DFT results

r2SCAN+D3(BJ) run on Li3ScB2O6 (space group P21/c), Si substituting for B, 1 in 8 finished: net μ_spin per cell = 1 μ_B, maximum spin magnetic moment on a single atom = 0.225 μ_B
r2SCAN meta-GGA run on Ca3V2O8 (space group C2/m), Pd substituting for Ca (site 1 of 2), 1 in 12 finished: net μ_spin per cell = 2 μ_B, maximum spin magnetic moment on a single atom = 1.362 μ_B
r2SCAN+rVV10+SOC run on Hf2PbC (space group P63/mmc), (11-20) surface, 6.7 Å film finished: density of states within about 0.2 eV of the Fermi energy = 0.544 states/eV per atom
r2SCAN meta-GGA run on Sr2LaAg6 (space group P6/mmm, hexagonal), (10-10)-oriented surface, 7.1 Å thick finished: mean nearest-neighbour distance = 2.913 Å, film thickness t from the outermost nuclear positions = 4.710 Å, closest atom–atom distance = 2.708 Å